DFT results

[HSE06, as a correction to r2SCAN+rVV10] BeTe [F-43m], (1 1 0) face: ionisation energy by HSE06 = 5.65 eV, electron affinity by HSE06 at the most stable face = 2.98 eV
[r²SCAN] RbSnIO6 [P6322]: depth of the self-trapped electron's level = 1.84 eV, electron self-trapping energy = 0.48 eV
[r2SCANh] Ca7Cu16CrS16 [C2/m]: density = 4.56 g/cm³, energy above competing phases = 28 meV/atom
[r²SCAN] CaMg8Cu4 [I4/mmm]: density = 3.33 g/cm³, energy above competing phases = 44 meV/atom, cohesive energy = 2.48 eV/atom, states at Fermi level = 0.41 per eV per atom
[r²SCAN] zircon-type ScVO4, neutral Sc vacancy, Sc-rich chemical potentials: formation energy = 14.76 eV
[the study of a defect (r2SCAN, against HSE06's band edges, with one trapped carrier's self-interaction removed)] ferroelectric orthorhombic HfO2, interstitial K: defect's formation energy in mid-gap, under the growth that favours it = 6.48 eV, interstitial's formation energy in mid-gap, from its element = 6.48 eV
[r²SCAN] Sr3Ga2P4 [C2/c], (0 0 1) face: surface energy = 0.67 J/m²
[r²SCAN] ilmenite-type ZnTiO3, (0001) face: semilocal electron affinity = 3.09 eV, semilocal ionisation energy = 6.58 eV
[r²SCAN] Ti6HgBi [Pm-3], (2 0 1) face: surface energy = 1.65 J/m²
[HSE06] chalcopyrite AgGaS2 [I-42d]: formation energy = -0.64 eV per atom; vs measured: formation enthalpy = -302.8 kJ/mol, or -0.7846 eV/atom (298 K, EMF)
[r²SCAN] LaPt2Al2 [P4/nmm], (2 0 1) face: surface energy = 1.31 J/m²
[r²SCAN] NaSr2Ta3O9 [P-3m1], (01-12) face: adsorption energy of F by r2SCAN = -2.89 eV